Relaxed structures from a DFT study of Na on Ga's site in Ga3AlP4 (P-43m)

They can include metastable forms and reference structures, such as a clean host or a free molecule. Learned potentials proposed many of the starting structures, and made any amorphous part.

A periodic cell (Al6Ga17NaP24, charge +1, net moment 3 μB), relaxed in HSE06:
48
Lattice="-5.4595 -5.4595 5.4595 -5.4595 5.4595 5.4595 -5.4595 0 -10.9189" pbc="T T T"
P -7.057 1.098 -6.588
Ga -8.169 -2.732 -5.463
Al -5.393 -0.061 -5.41
Ga -8.243 2.755 -5.413
P -9.464 -4.187 -4.178
P -6.808 -1.393 -4.08
P -9.571 1.36 -4.064
Ga -8.12 0.042 -2.758
Ga -2.718 -0.018 -2.739
Ga -10.924 2.739 -2.72
Na -11.063 -2.677 -2.605
P -4.083 -1.362 -1.365
P -12.274 1.368 -1.375
P -6.783 1.388 -1.366
P -9.534 4.084 -1.375
P -9.345 -1.183 -1.187
Ga -8.126 -2.764 0.031
Al -10.934 0.042 0.029
Al -5.445 -0.002 -0.011
Ga -8.17 2.729 -0.011
P -6.811 4.096 1.348
P -9.533 -4.096 1.367
P -12.262 -1.381 1.352
P -6.796 -1.349 1.376
P -9.534 1.383 1.367
P -4.093 1.364 1.355
Ga -10.895 -2.727 2.712
Ga -5.472 -2.741 2.728
Ga -2.777 -0.067 2.677
Ga -13.624 -0.015 2.73
Ga -8.175 0.008 2.718
Ga -5.459 2.735 2.701
Ga -10.898 2.72 2.753
P -6.822 -4.108 4.078
P -4.11 -1.401 4.1
P -9.559 -1.347 4.06
P -12.262 1.351 4.09
P -6.819 1.385 4.072
P -4.098 4.085 4.081
Ga -8.225 -2.764 5.396
Al -5.42 0.045 5.409
Al -5.469 5.451 5.444
Al -10.909 -0.006 5.452
Ga -8.182 2.729 5.45
P -7.015 -1.17 6.61
P -9.569 1.386 6.806
P -6.814 4.083 6.812
Ga -8.232 0.046 8.208

A periodic cell (Al6Ga17NaP24, net moment 2 μB), relaxed in HSE06:
48
Lattice="-5.4595 -5.4595 5.4595 -5.4595 5.4595 5.4595 -5.4595 0 -10.9189" pbc="T T T"
P -6.816 -1.362 -9.545
Ga -8.172 -0.018 -8.142
P -9.545 -1.418 -6.816
P -6.867 1.313 -6.773
Ga -8.174 -2.794 -5.452
Al -5.492 -0.015 -5.474
Ga -8.199 2.663 -5.469
P -9.507 -4.14 -4.145
P -6.8 -1.413 -4.092
P -4.094 1.322 -4.097
P -9.572 1.351 -4.068
Ga -8.111 0.027 -2.776
Ga -5.464 -2.737 -2.689
Na -10.918 -2.454 -2.726
Ga -2.728 -0.029 -2.73
Ga -10.917 2.73 -2.729
P -12.26 1.348 -1.392
P -6.789 1.383 -1.366
P -9.556 4.098 -1.374
P -4.088 -1.377 -1.346
P -9.285 -1.124 -1.094
Al -16.344 -0.012 0.016
Al -5.458 -0.015 0.001
Ga -8.2 2.73 -0.023
Ga -8.13 -2.803 0.054
Al -10.965 0.033 0.067
P -6.828 4.081 1.347
P -12.291 -1.416 1.356
P -6.807 -1.367 1.393
P -4.092 1.319 1.371
P -9.55 1.386 1.387
Ga -10.898 -2.738 2.695
Ga -13.663 -0.015 2.684
Ga -8.186 0.002 2.73
Ga -5.45 2.723 2.689
Ga -5.476 -2.74 2.763
P -6.821 -4.135 4.098
P -9.567 -1.367 4.066
P -12.281 1.32 4.091
P -6.822 1.385 4.075
P -4.114 4.048 4.095
Ga -8.245 -2.802 5.405
Al -5.406 0.031 5.396
Al -10.918 -0.016 5.46
Ga -8.174 2.731 5.48
P -7.088 -1.125 6.554
P -9.585 1.384 6.823
Ga -8.264 0.028 8.232

A periodic cell (Al6Ga17NaP24, charge -1, net moment 1 μB), relaxed in HSE06:
48
Lattice="-5.4595 -5.4595 5.4595 -5.4595 5.4595 5.4595 -5.4595 0 -10.9189" pbc="T T T"
Ga -8.213 -0.008 -8.141
P -6.886 1.263 -6.758
Ga -8.112 -2.68 -5.515
Ga -8.189 2.669 -5.478
Al -5.507 -0.008 -5.439
P -9.268 -4.386 -4.386
P -9.563 1.358 -4.087
P -6.812 -1.378 -4.042
Na -10.791 -2.833 -2.848
Ga -5.453 -2.735 -2.699
Ga -8.177 0.026 -2.69
Ga -2.739 0.001 -2.742
Ga -10.902 2.731 -2.75
P -4.096 -1.353 -1.353
P -12.249 1.355 -1.397
P -6.785 1.403 -1.371
P -9.568 4.1 -1.354
P -6.827 -4.087 -1.343
P -9.452 -1.276 -1.28
Ga -8.177 -2.68 0.022
Al -10.871 0.009 -0.003
Al -5.457 0.017 0.007
Ga -8.188 2.731 -0.008
P -9.546 -4.1 1.344
P -12.254 -1.399 1.323
P -6.824 4.112 1.343
P -6.795 -1.353 1.397
P -1.381 -1.361 1.378
P -9.553 1.393 1.386
P -4.076 1.364 1.351
Ga -10.892 -2.724 2.703
Ga -8.178 0.021 2.73
Ga -5.453 2.737 2.68
Ga -5.468 -2.736 2.75
Ga -13.574 -0.076 2.767
P -6.852 -4.093 4.094
P -4.132 -1.381 4.112
P -9.571 -1.345 4.059
P -6.81 1.412 4.062
P -4.076 4.07 4.056
Ga -8.206 -2.677 5.445
Al -5.511 5.386 5.384
Al -10.911 0.011 5.452
Al -5.501 0.027 5.451
Ga -8.189 2.73 5.46
P -6.892 -1.282 6.718
P -9.575 1.387 6.827
Ga -8.181 0 8.141

A periodic cell (Al6Ga17NaP24, charge -2), relaxed in HSE06:
48
Lattice="-5.4595 -5.4595 5.4595 -5.4595 5.4595 5.4595 -5.4595 0 -10.9189" pbc="T T T"
P -6.82 -1.354 -9.551
Ga -8.205 -0.036 -8.134
P -9.578 -1.403 -6.789
P -6.913 1.233 -6.718
Ga -8.173 -2.785 -5.45
Ga -8.203 2.675 -5.47
Al -5.505 -0.04 -5.435
P -9.466 -4.219 -4.195
P -4.079 1.342 -4.119
P -9.572 1.361 -4.075
P -6.824 -1.403 -4.045
Na -10.92 -2.705 -2.724
Ga -5.475 -2.727 -2.668
Ga -8.172 0.017 -2.696
Ga -2.729 -0.002 -2.73
Ga -10.916 2.725 -2.729
P -12.261 1.361 -1.385
P -6.779 1.407 -1.377
P -9.552 4.106 -1.367
P -6.847 -4.114 -1.347
P -4.092 -1.353 -1.335
P -9.443 -1.232 -1.24
Ga -8.178 -2.685 0.013
Al -16.328 -0.036 -0.022
Al -10.885 0.026 0.018
Al -5.465 0.015 0.011
Ga -8.199 2.728 -0.014
P -12.256 -1.404 1.329
P -4.066 1.344 1.347
P -6.825 4.108 1.336
P -6.802 -1.358 1.405
P -9.569 1.413 1.407
Ga -10.889 -2.726 2.684
Ga -13.628 -0.034 2.673
Ga -8.185 0.027 2.73
Ga -5.441 2.733 2.666
Ga -5.483 -2.729 2.776
P -4.093 4.058 4.045
P -6.837 -4.119 4.118
P -9.57 -1.355 4.056
P -6.804 1.416 4.052
Ga -8.195 -2.685 5.445
Al -10.911 0.014 5.449
Al -5.489 0.026 5.441
Ga -8.175 2.729 5.473
P -6.928 -1.234 6.699
P -9.593 1.404 6.836
Ga -8.201 0.015 8.154

A periodic cell (Al6Ga17NaP24, charge -1, net moment 1 μB), relaxed in HSE06:
48
Lattice="-5.4595 -5.4595 5.4595 -5.4595 5.4595 5.4595 -5.4595 0 -10.9189" pbc="T T T"
Ga -8.17 -0.039 -8.122
P -9.545 -1.426 -6.799
P -6.872 1.277 -6.755
Al -10.836 0.056 -5.506
Al -10.864 5.423 -5.451
Ga -8.154 -2.793 -5.426
Al -5.484 -0.024 -5.447
Ga -8.164 2.664 -5.449
P -9.483 -4.19 -4.169
P -6.807 -1.392 -4.054
P -4.072 1.341 -4.106
P -12.27 4.087 -4.082
P -9.536 1.361 -4.045
Na -11.034 -2.582 -2.864
Ga -5.467 -2.734 -2.679
Ga -8.151 -0.007 -2.673
Ga -2.73 -0.018 -2.731
Ga -13.705 0.051 -2.661
Ga -10.9 2.727 -2.717
P -12.234 1.357 -1.363
P -6.774 1.396 -1.36
P -9.538 4.097 -1.355
P -4.091 -1.362 -1.336
P -9.473 -1.275 -1.276
Ga -8.191 -2.704 -0.002
Al -10.863 0 0.027
Al -5.464 -0.003 0.014
Ga -8.188 2.721 -0.003
P -12.25 -1.395 1.355
P -6.811 -1.37 1.395
P -4.079 1.319 1.383
P -9.558 1.399 1.406
P -6.812 4.094 1.354
Ga -10.891 -2.742 2.697
Ga -13.637 -0.022 2.691
Ga -8.178 0.017 2.725
Ga -5.44 2.726 2.69
Ga -5.483 -2.726 2.765
P -6.811 -4.139 4.105
P -9.557 -1.355 4.07
P -12.292 1.343 4.113
P -6.805 1.388 4.082
P -4.092 4.035 4.091
Ga -8.239 -2.795 5.409
Al -10.915 0.005 5.458
Ga -8.172 2.738 5.477
P -7.107 -1.071 6.53
P -9.578 1.393 6.836

A periodic cell (Al6Ga17NaP24, charge +2), relaxed in HSE06 with forces of up to 0.21 eV/Å left:
48
Lattice="-5.4595 -5.4595 5.4595 -5.4595 5.4595 5.4595 -5.4595 0 -10.9189" pbc="T T T"
P -6.786 1.438 -6.912
Ga -8.3 -2.699 -5.559
Ga -8.303 2.758 -5.574
Al -5.578 -0.085 -5.366
P -9.704 1.347 -4.196
P -9.646 -4.025 -4.059
P -6.96 -1.407 -4.1
P -11.043 -2.605 -2.86
Ga -5.474 -2.696 -2.773
Ga -8.301 0.047 -2.812
Ga -10.993 2.773 -2.8
Ga -2.746 0.102 -2.699
Ga -5.5 2.738 -2.742
P -9.643 -1.4 -1.45
P -12.386 1.356 -1.499
Na -9.519 -4.083 -1.351
P -6.843 -4.049 -1.409
P -4.151 -1.281 -1.409
P -6.92 1.391 -1.414
P -9.615 4.114 -1.413
Al -11.028 0.029 -0.111
Al -5.44 0.15 -0.049
Ga -8.239 2.784 -0.027
Ga -8.07 -2.575 0.1
P -12.301 -1.425 1.233
P -1.429 -1.304 1.316
P -9.642 1.387 1.255
P -4.065 1.567 1.31
P -9.576 -4.048 1.351
P -6.775 -1.19 1.394
P -6.892 4.166 1.353
Ga -13.566 -0.096 2.601
Ga -2.794 0.1 2.636
Ga -5.474 -2.676 2.724
Ga -8.302 0.081 2.685
Ga -5.527 2.78 2.702
P -9.624 -1.3 4.048
P -6.888 -3.903 4.148
P -4.183 -1.25 4.084
P -6.927 1.422 4.051
Al -5.558 -5.369 5.412
Al -10.985 0.033 5.419
Al -5.732 -0.03 5.438
Ga -8.262 2.81 5.404
Ga -8.107 -2.321 5.559
P -9.638 1.441 6.736
Ga -8.264 -0.001 7.956
P -9.611 -1.274 9.473

A periodic cell (Al6Ga17NaP24, charge +3, net moment 1 μB), relaxed in HSE06 with forces of up to 0.24 eV/Å left:
48
Lattice="-5.4595 -5.4595 5.4595 -5.4595 5.4595 5.4595 -5.4595 0 -10.9189" pbc="T T T"
P -6.797 1.464 -6.929
Ga -8.276 -2.659 -5.496
Ga -8.251 2.777 -5.545
Al -5.586 -0.071 -5.378
P -9.633 1.395 -4.157
P -9.663 -3.992 -4.065
P -6.935 -1.384 -4.069
P -11.085 -2.562 -2.891
Ga -5.473 -2.71 -2.761
Ga -8.275 0.046 -2.787
Ga -2.771 0.048 -2.757
Ga -5.514 2.732 -2.759
Ga -10.971 2.803 -2.795
P -9.658 -1.389 -1.468
Na -9.549 -4.06 -1.382
P -6.846 -4.053 -1.4
P -4.145 -1.302 -1.411
P -12.327 1.433 -1.407
P -6.908 1.393 -1.411
P -9.61 4.13 -1.404
Al -10.989 0.028 -0.081
Al -5.469 0.103 -0.065
Ga -8.242 2.769 -0.043
Ga -8.096 -2.59 0.09
P -12.287 -1.393 1.247
P -9.59 -4.051 1.337
P -1.425 -1.315 1.322
P -9.625 1.393 1.274
P -4.124 1.481 1.344
P -6.898 4.143 1.322
P -6.803 -1.206 1.378
Ga -13.574 -0.082 2.61
Ga -2.759 0.082 2.64
Ga -5.488 -2.648 2.691
Ga -8.279 0.079 2.679
Ga -5.547 2.801 2.685
P -9.631 -1.291 4.032
P -6.924 1.43 4.044
P -6.839 -4.012 4.051
P -4.13 -1.281 4.051
Ga -8.32 -2.716 5.296
Al -5.501 0.119 5.319
Al -10.991 0.023 5.431
Ga -8.245 2.814 5.408
Al -5.556 -5.386 5.452
P -9.63 1.443 6.734
Ga -8.442 0.25 8.294
P -9.637 -1.306 9.531

A periodic cell (Al6Ga17NaP24, charge +4), relaxed in DD-RSH-CAM:
48
Lattice="-5.4595 -5.4595 5.4595 -5.4595 5.4595 5.4595 -5.4595 0 -10.9189" pbc="T T T"
P -6.788 1.482 -6.939
Ga -8.26 -2.655 -5.461
Ga -8.214 2.8 -5.534
Al -5.573 -0.061 -5.382
P -9.681 -3.984 -4.06
P -6.911 -1.372 -4.07
P -9.585 1.435 -4.12
P -11.079 -2.563 -2.887
Ga -5.468 -2.72 -2.76
Ga -8.26 0.026 -2.775
Ga -2.783 0.029 -2.773
Ga -5.531 2.728 -2.76
Ga -10.979 2.821 -2.782
P -9.682 -1.392 -1.475
Na -9.553 -4.06 -1.383
P -6.838 -4.058 -1.395
P -4.149 -1.308 -1.405
P -12.314 1.437 -1.382
P -6.91 1.383 -1.4
P -9.61 4.134 -1.398
Al -10.978 0.029 -0.071
Al -5.494 0.072 -0.069
Ga -8.25 2.758 -0.043
Ga -8.103 -2.61 0.084
P -9.599 -4.048 1.339
P -12.272 -1.371 1.261
P -1.42 -1.316 1.318
P -9.616 1.38 1.282
P -6.907 4.141 1.312
P -6.82 -1.218 1.366
P -4.169 1.436 1.369
Ga -13.573 -0.077 2.627
Ga -2.729 0.081 2.634
Ga -5.504 -2.637 2.669
Ga -8.27 0.063 2.675
Ga -5.568 2.825 2.681
P -6.825 -4.036 4.035
P -9.643 -1.281 4.036
P -4.093 -1.307 4.031
P -6.935 1.431 4.056
P -4.193 4.147 4.104
Al -5.256 0.322 5.147
Ga -8.495 -2.92 5.156
Al -11.002 0.02 5.444
Ga -8.249 2.824 5.423
Al -5.563 -5.385 5.471
P -9.629 1.431 6.734
Ga -8.527 0.331 8.415

A periodic cell (Al6Ga17NaP24, charge +1, net moment 3 μB), relaxed in DD-RSH-CAM:
48
Lattice="-5.4595 -5.4595 5.4595 -5.4595 5.4595 5.4595 -5.4595 0 -10.9189" pbc="T T T"
P -7.045 1.099 -6.588
Ga -8.173 -2.728 -5.461
Al -5.389 -0.06 -5.411
Ga -8.24 2.756 -5.416
P -9.476 -4.185 -4.177
P -6.803 -1.39 -4.083
P -9.574 1.359 -4.069
Ga -8.124 0.038 -2.76
Ga -2.719 -0.017 -2.74
Ga -10.925 2.737 -2.718
Na -11.063 -2.681 -2.603
P -4.085 -1.358 -1.361
P -12.275 1.366 -1.369
P -6.782 1.383 -1.365
P -9.536 4.085 -1.373
P -9.36 -1.186 -1.193
Ga -8.132 -2.764 0.026
Al -10.934 0.042 0.028
Al -5.446 -0.002 -0.011
Ga -8.17 2.727 -0.012
P -12.261 -1.375 1.35
P -6.81 4.1 1.344
P -9.536 -4.097 1.365
P -6.797 -1.347 1.37
P -9.538 1.381 1.365
P -4.097 1.362 1.353
Ga -10.896 -2.725 2.713
Ga -5.472 -2.739 2.726
Ga -2.773 -0.064 2.675
Ga -13.627 -0.013 2.732
Ga -8.175 0.008 2.718
Ga -5.459 2.737 2.701
Ga -10.897 2.721 2.755
P -6.819 -4.11 4.08
P -4.111 -1.395 4.1
P -9.558 -1.345 4.065
P -12.259 1.347 4.093
P -6.815 1.382 4.075
P -4.101 4.089 4.084
Ga -8.219 -2.764 5.401
Al -5.418 0.044 5.41
Al -5.472 5.451 5.443
Al -10.907 -0.007 5.453
Ga -8.181 2.727 5.45
P -6.997 -1.176 6.617
P -9.57 1.381 6.805
P -6.81 4.084 6.81
Ga -8.227 0.043 8.208

A periodic cell (Al6Ga17NaP24, net moment 2 μB), relaxed in DD-RSH-CAM:
48
Lattice="-5.4595 -5.4595 5.4595 -5.4595 5.4595 5.4595 -5.4595 0 -10.9189" pbc="T T T"
P -6.814 -1.359 -9.547
Ga -8.166 -0.014 -8.142
P -9.546 -1.413 -6.817
P -6.851 1.32 -6.777
Ga -8.178 -2.792 -5.45
Al -5.491 -0.015 -5.474
Ga -8.195 2.664 -5.471
P -9.523 -4.134 -4.142
P -6.797 -1.412 -4.096
P -4.099 1.319 -4.099
P -9.574 1.35 -4.072
Ga -8.116 0.023 -2.777
Ga -5.463 -2.737 -2.688
Na -10.917 -2.447 -2.727
Ga -2.728 -0.03 -2.73
Ga -10.917 2.731 -2.728
P -12.259 1.347 -1.387
P -6.788 1.378 -1.365
P -9.559 4.101 -1.371
P -4.09 -1.375 -1.342
P -9.298 -1.125 -1.096
Ga -8.136 -2.805 0.049
Al -16.346 -0.011 0.016
Al -5.459 -0.015 0.001
Ga -8.2 2.728 -0.024
Al -10.967 0.032 0.066
P -6.826 4.083 1.343
P -12.291 -1.411 1.356
P -6.809 -1.366 1.386
P -4.095 1.315 1.37
P -9.553 1.382 1.384
Ga -10.898 -2.737 2.697
Ga -13.668 -0.011 2.684
Ga -8.186 0.001 2.73
Ga -5.45 2.723 2.689
Ga -5.477 -2.739 2.76
P -6.817 -4.139 4.099
P -9.566 -1.366 4.073
P -12.279 1.316 4.092
P -6.818 1.381 4.078
P -4.117 4.049 4.099
Ga -8.24 -2.805 5.41
Al -5.404 0.03 5.396
Al -10.916 -0.016 5.46
Ga -8.173 2.729 5.481
P -7.075 -1.127 6.557
P -9.586 1.379 6.822
Ga -8.26 0.024 8.234

A periodic cell (Al6Ga17NaP24, charge -1, net moment 1 μB), relaxed in DD-RSH-CAM with forces of up to 0.11 eV/Å left:
48
Lattice="-5.4595 -5.4595 5.4595 -5.4595 5.4595 5.4595 -5.4595 0 -10.9189" pbc="T T T"
Ga -8.21 -0.003 -8.138
P -6.862 1.276 -6.773
Ga -8.112 -2.666 -5.517
Ga -8.182 2.669 -5.483
Al -5.511 -0.004 -5.439
P -9.252 -4.417 -4.415
P -9.561 1.358 -4.093
P -6.812 -1.369 -4.039
Na -10.756 -2.874 -2.881
Ga -10.902 2.727 -2.75
Ga -5.456 -2.733 -2.695
Ga -8.187 0.026 -2.68
Ga -2.744 0.002 -2.74
P -12.25 1.354 -1.387
P -6.782 1.401 -1.368
P -6.828 -4.084 -1.332
P -9.487 -1.293 -1.302
P -4.103 -1.347 -1.344
P -9.576 4.101 -1.346
Ga -8.19 -2.667 0.019
Al -10.87 0.01 -0.006
Al -5.461 0.02 0.012
Ga -8.189 2.73 -0.005
P -9.551 -4.101 1.342
P -12.253 -1.388 1.318
P -4.077 1.361 1.35
P -6.823 4.116 1.344
P -6.795 -1.35 1.396
P -1.38 -1.359 1.376
P -9.561 1.393 1.384
Ga -10.893 -2.72 2.703
Ga -8.18 0.024 2.73
Ga -5.45 2.738 2.682
Ga -5.467 -2.737 2.75
Ga -13.573 -0.079 2.781
P -6.853 -4.093 4.097
P -4.139 -1.371 4.115
P -9.572 -1.34 4.066
P -6.808 1.409 4.066
Al -5.521 5.379 5.376
Ga -8.201 -2.67 5.454
Al -10.914 0.011 5.454
Al -5.504 0.029 5.457
Ga -8.19 2.73 5.459
P -6.863 -1.297 6.738
P -9.578 1.383 6.823
Ga -8.173 0 8.138
P -9.533 -1.384 9.517

A periodic cell (Al6Ga17NaP24, charge -2), relaxed in DD-RSH-CAM:
48
Lattice="-5.4595 -5.4595 5.4595 -5.4595 5.4595 5.4595 -5.4595 0 -10.9189" pbc="T T T"
P -6.817 -1.352 -9.554
Ga -8.2 -0.033 -8.134
P -9.579 -1.399 -6.788
P -6.897 1.238 -6.723
Ga -8.198 2.676 -5.474
Ga -8.178 -2.783 -5.446
Al -5.504 -0.04 -5.435
P -9.481 -4.214 -4.19
P -4.081 1.337 -4.121
P -9.573 1.362 -4.081
P -6.822 -1.401 -4.046
Na -10.919 -2.704 -2.724
Ga -5.475 -2.727 -2.666
Ga -8.177 0.015 -2.699
Ga -2.729 -0.003 -2.73
Ga -10.916 2.725 -2.729
P -12.26 1.361 -1.379
P -6.778 1.401 -1.377
P -9.555 4.108 -1.364
P -6.847 -4.118 -1.344
P -4.093 -1.351 -1.33
P -9.457 -1.235 -1.245
Ga -8.183 -2.686 0.009
Al -16.329 -0.037 -0.022
Al -10.887 0.026 0.018
Al -5.466 0.015 0.012
Ga -8.2 2.726 -0.015
P -12.255 -1.399 1.328
P -4.066 1.341 1.344
P -6.823 4.11 1.331
P -6.802 -1.357 1.399
P -9.573 1.41 1.406
Ga -10.889 -2.726 2.684
Ga -13.633 -0.031 2.673
Ga -8.185 0.026 2.73
Ga -5.44 2.733 2.663
Ga -5.484 -2.729 2.776
P -4.094 4.059 4.047
P -6.834 -4.123 4.121
P -9.57 -1.354 4.062
P -6.8 1.414 4.053
Ga -8.189 -2.686 5.449
Al -10.91 0.014 5.449
Al -5.487 0.027 5.441
Ga -8.174 2.727 5.474
P -6.913 -1.237 6.704
P -9.594 1.399 6.836
Ga -8.196 0.013 8.156

A periodic cell (Al6Ga17NaP24, charge -1, net moment 1 μB), relaxed in DD-RSH-CAM:
48
Lattice="-5.4595 -5.4595 5.4595 -5.4595 5.4595 5.4595 -5.4595 0 -10.9189" pbc="T T T"
Ga -8.165 -0.036 -8.12
P -9.546 -1.423 -6.797
P -6.854 1.283 -6.76
Al -10.834 0.056 -5.505
Ga -8.158 2.665 -5.452
Al -10.864 5.422 -5.451
Ga -8.158 -2.792 -5.423
Al -5.484 -0.024 -5.447
P -9.499 -4.184 -4.164
P -6.806 -1.39 -4.055
P -4.075 1.338 -4.108
P -9.536 1.36 -4.05
P -12.267 4.091 -4.084
Na -11.039 -2.577 -2.87
Ga -5.468 -2.733 -2.676
Ga -13.701 0.048 -2.658
Ga -8.156 -0.01 -2.674
Ga -2.729 -0.019 -2.731
Ga -10.9 2.727 -2.718
P -12.232 1.356 -1.357
P -6.773 1.391 -1.359
P -9.542 4.1 -1.353
P -4.093 -1.36 -1.332
P -9.49 -1.28 -1.283
Ga -8.197 -2.704 -0.007
Al -10.863 0.001 0.027
Al -5.464 -0.004 0.015
Ga -8.189 2.719 -0.005
P -6.811 4.095 1.349
P -12.248 -1.389 1.353
P -6.811 -1.369 1.389
P -4.08 1.313 1.382
P -9.561 1.397 1.406
Ga -10.89 -2.741 2.698
Ga -13.642 -0.019 2.691
Ga -8.178 0.016 2.725
Ga -5.44 2.726 2.688
Ga -5.484 -2.726 2.764
P -6.807 -4.144 4.107
P -9.556 -1.354 4.076
P -12.292 1.34 4.117
P -6.801 1.386 4.085
P -4.094 4.035 4.094
Ga -8.234 -2.797 5.413
Al -10.914 0.005 5.459
Ga -8.171 2.736 5.478
P -7.098 -1.07 6.53
P -9.578 1.387 6.835

A periodic cell (Al6Ga17NaP24, charge +2), relaxed in DD-RSH-CAM:
48
Lattice="-5.4595 -5.4595 5.4595 -5.4595 5.4595 5.4595 -5.4595 0 -10.9189" pbc="T T T"
P -6.788 1.444 -6.91
Ga -8.293 -2.706 -5.564
Ga -8.31 2.754 -5.565
Al -5.574 -0.078 -5.372
P -9.714 1.338 -4.191
P -9.652 -4.025 -4.066
P -6.952 -1.402 -4.11
P -11.039 -2.615 -2.858
Ga -5.474 -2.696 -2.775
Ga -8.299 0.043 -2.811
Ga -10.997 2.776 -2.798
Ga -2.747 0.11 -2.698
Ga -5.503 2.737 -2.739
P -9.656 -1.399 -1.454
P -12.384 1.34 -1.505
Na -9.519 -4.083 -1.354
P -6.84 -4.052 -1.409
P -4.156 -1.275 -1.409
P -6.92 1.387 -1.408
P -9.617 4.117 -1.412
Al -11.026 0.031 -0.109
Al -5.436 0.155 -0.049
Ga -8.238 2.788 -0.022
Ga -8.069 -2.572 0.094
P -12.299 -1.421 1.229
P -9.58 -4.044 1.345
P -1.431 -1.3 1.312
P -9.641 1.382 1.255
P -4.06 1.568 1.307
P -6.767 -1.187 1.386
P -6.89 4.167 1.362
Ga -13.567 -0.093 2.6
Ga -2.795 0.099 2.641
Ga -5.475 -2.678 2.726
Ga -8.3 0.075 2.685
Ga -5.52 2.78 2.708
P -9.629 -1.297 4.055
P -4.186 -1.25 4.093
P -6.932 1.425 4.051
P -6.887 -3.902 4.161
Al -5.557 -5.373 5.412
Al -10.992 0.031 5.423
Al -5.733 -0.024 5.433
Ga -8.268 2.813 5.405
Ga -8.102 -2.313 5.567
P -9.643 1.434 6.733
Ga -8.251 -0.017 7.934
P -9.601 -1.266 9.475

A periodic cell (Al6Ga17NaP24, charge +3, net moment 1 μB), relaxed in DD-RSH-CAM:
48
Lattice="-5.4595 -5.4595 5.4595 -5.4595 5.4595 5.4595 -5.4595 0 -10.9189" pbc="T T T"
P -6.794 1.463 -6.929
Ga -8.277 -2.664 -5.498
Ga -8.255 2.77 -5.544
Al -5.577 -0.065 -5.382
P -9.642 1.388 -4.158
P -9.675 -3.995 -4.069
P -6.929 -1.376 -4.081
P -11.077 -2.571 -2.882
Ga -5.471 -2.707 -2.766
Ga -8.277 0.043 -2.788
Ga -2.773 0.052 -2.757
Ga -5.518 2.733 -2.754
Ga -10.976 2.802 -2.794
P -9.669 -1.385 -1.465
Na -9.546 -4.059 -1.381
P -6.84 -4.054 -1.4
P -4.151 -1.296 -1.408
P -12.329 1.42 -1.41
P -6.912 1.389 -1.405
P -9.612 4.133 -1.407
Al -10.991 0.031 -0.079
Al -5.467 0.107 -0.065
Ga -8.244 2.773 -0.039
Ga -8.092 -2.588 0.086
P -12.287 -1.389 1.244
P -9.592 -4.045 1.335
P -1.426 -1.312 1.318
P -9.624 1.386 1.273
P -4.12 1.482 1.339
P -6.893 4.144 1.328
P -6.796 -1.203 1.374
Ga -13.573 -0.077 2.611
Ga -2.761 0.082 2.643
Ga -5.485 -2.652 2.69
Ga -8.274 0.077 2.682
Ga -5.541 2.799 2.69
P -9.635 -1.286 4.035
P -6.919 1.429 4.05
P -6.842 -4.008 4.058
P -4.134 -1.28 4.057
Ga -8.306 -2.693 5.312
Al -5.509 0.111 5.326
Al -5.56 -5.386 5.449
Al -10.995 0.021 5.432
Ga -8.247 2.815 5.406
P -9.633 1.436 6.725
Ga -8.428 0.228 8.269
P -9.635 -1.301 9.537
